Simulation summary

TM run on monoclinic K3Sc3Se2STe3 in Cm finished: calculated band gap = 0.86 eV
GGA-PBEsol run on orthorhombic ScFeO3 in Amm2 (remark: not the ground state) finished: bulk modulus = 111 GPa
GGA-PBEsol run on rhombohedral CdSnO3 finished: calculated band gap = 1.04 eV [measured: band gap 3.07 eV (ilmenite)]
r²SCAN run on orthorhombic TiNb5 in Cmmm, P = 7.5 GPa (remark: without LO-TO splitting) finished: highest zone-center phonon = 234 cm-1
r²SCAN run on orthorhombic ordered Hf0.5Zr0.5O2 in Cmmm, biaxial ε∥ = +0.5%, (100) plane finished: lattice constant a = 6.828 Å, lattice constant b = 6.892 Å, lattice constant c = 3.249 Å, density = 7.249 g/cm³, mean distance to the nearest neighbour = 2.087 Å, shortest distance from Hf to its first shell of neighbours = 2.075 Å
SevenNet-0 (machine-learned potential) run on RuNiCu in P4mm finished: elastic constant C44 = 57.85 GPa, Poisson's ratio (Hill average) = 0.404, longitudinal speed of sound in a polycrystal = 5.059 km/s, transverse speed of sound in a polycrystal = 2.033 km/s, elastic Debye temperature = 296.4 K
HSE run on monoclinic ordered Zn0.75Hg0.25S0.75Se0.25 in Pm finished: formation energy = -0.75 eV/atom
r²SCAN run on tetragonal AgInTe2 in P-4m2 finished: lowest optical phonon at the zone centre (negative if imaginary) = 29.70 cm⁻¹, mean lattice thermal conductivity at 300 K = 2.459 W/(m K), mean lattice thermal conductivity at 300 K with a single isotope of each element = 2.469 W/(m K) [measured: AgInTe2 (chalcopyrite, I-42d): thermal conductivity 0.015 W/(cm K)]